HBr adsorbed on GaN(101̄0) carrying a single NH₂ on every top-layer Ga and a single H on every top-layer N, coverage 1.01 × 10¹⁴ cm⁻², molecular state by r²SCAN+rVV10 (remark: at best metastable, as a reacted form is lower in r2SCAN+rVV10) => minimum non-bonding separation of adsorbate Br from surface N 3.10 Å, largest change in Br-H bond length on adsorption 0.011 Å